Computed values

formula & symmetry & case & theory & result \\
\hline
As3B7P2Sb2 & R3m & N_P (site 1 of 2), 1 out of 6 & HSE06 & computed widest gap near the Fermi level 0.882 eV; computed gap between filled and empty levels 0.882 eV \\
Ga3AlP2As2 & Pm & - & HSE06 & computed widest gap near the Fermi level 2.092 eV; computed gap between filled and empty levels 2.092 eV \\
AgBr4Cl2CuRb2 & I4/mmm & - & r2SCANh & computed widest gap near the Fermi level 2.554 eV \\
ordered In0.75Ga0.25Se & P1 & neutral In_Ga (site 1 of 2), 32-atom simulation cell & LDA & computed widest gap near the Fermi level 0.305 eV; computed gap between filled and empty levels 0.305 eV \\